NbCoNiSi2 (niobium cobalt nickel silicide) (I-4m2) | PET-OMat-S (machine-learned potential) | lowest Γ-point phonon frequency excluding acoustic modes (imaginary reported as negative) 155.6 cm^-1
PdAl4Si (P4/mmm) | AM05 | atomic volume 17.3 Å^3/atom